First-principles data

* WMoSe4 (space group P-6m2), +0.75% biaxial strain in the (0001) plane: PBE+D3(BJ) strain component in the direction normal to (0001) -0.293 %
* S2Se2SnV (space group #156), +0.8% (0001) biaxial strain: PBE+D3(BJ) strain component in the direction normal to (0001) -0.997 %
* CLi6S (space group #187), -1.5% (0001) biaxial strain: DFT (PBE) strain component in the direction normal to (0001) 0.215 %
* Li16N8Nb2O (space group #148), -1.6% (0001) biaxial strain: DFT (PBE) strain component in the direction normal to (0001) 1.458 %